Simulation summary

| crystal | symmetry | case | functional | remark | highest-frequency Γ mode without LO–TO splitting [1/cm] |
|---|---|---|---|---|---|
| TaNi | P4/nmm | (001) in-plane biaxial strain of -0.75% | r²SCAN | without LO-TO splitting | 228 |
| Bi2O2S | Pnnm | - | GGA-PBEsol | doubtful: this method may have relaxed the cell to another structure than the given one; without LO-TO splitting | 518 |
| CaLa2ZrO6 | R3 | - | GGA-PBEsol | without LO-TO splitting | 641 |
| L10 AuCu | - | +2% uniaxial deformation along [110], cell otherwise fixed | GGA-PBEsol | without LO-TO splitting | 194 |
| Mo2Ni | I4/mcm | - | HSE | without LO-TO splitting | 326 |
| NaGeO6I | P312 | (0001) in-plane biaxial strain of -1% | PET-OMat-S (machine-learned potential) | without LO-TO splitting | 682 |
| BaCaAg2Zn2 | P-3m1 | - | r²SCAN | without LO-TO splitting | 177 |
| Rb2ThBr2I4 | C2/m | - | PET-MAD-S 1.6 (machine-learned potential) | without LO-TO splitting | 182 |
| delta-AuSn | - | +2% uniaxial strain parallel to [1-100] | GGA-PBEsol | doubtful: the k-mesh, or the interpolation on it, may be too coarse; without LO-TO splitting | 164 |
| BePbGe2P4 | I-4 | - | r²SCAN | without LO-TO splitting | 459 |
| Ag3Sn4 | R-3m | - | r²SCAN | without LO-TO splitting | 165 |
| Zr3MoIn2C2 | P3m1 | - | GGA-PBEsol | without LO-TO splitting | 606 |
| Co2Cd2Ge | P-3m1 | - | HSE | without LO-TO splitting | 264 |
| ordered AlP0.5Sb0.5 | P3m1 | - | GGA-PBEsol | without LO-TO splitting | 412 |
| Ag2ZnPbTe4 | I-42m | - | SevenNet-l3i5 (machine-learned potential) | without LO-TO splitting | 162 |
| ordered InP0.8As0.2 | I-4m2 | - | GFN1-xTB (tight binding) | without LO-TO splitting | 353 |